DFT results

According to HSE06 on r²SCAN geometries, cubic BN (F-43m) containing 1.3×10²¹ cm⁻³ substitutional Ge on N sites (1.56% site fraction) (neutral impurities periodically arranged on sites of 3m symmetry, undoped crystal's r2SCAN cell dimensions, no spin-orbit interaction) (remark: not checked against measurements; another form is close in energy, and other methods may prefer it) has a computed mean energy of the lowest majority-spin Ge p level in the gap (above the valence band edge) of 1.39 eV, a computed bottom of the lowest majority-spin Ge p level in the gap (above the valence band edge) of 1.26 eV, a computed top of the lowest majority-spin Ge p level in the gap (above the valence band edge) of 1.45 eV, a filling of the lowest majority-spin Ge p level in the gap of 100 % and a share on Ge of the lowest majority-spin Ge p level in the gap of 35 %.